DFT results

With MACE-MPA-0 (machine-learned potential), we obtain for an arsenic substitutional on indium in D022 InPd3 (1 in 8) a substitutional energy of 0.8 eV. Calculations on a (100) slab of Cr2Sc2CSi2 [C2/m] (4.2 Å film) with HSE12s yield a net magnetic moment μ of 1.3 μB/atom.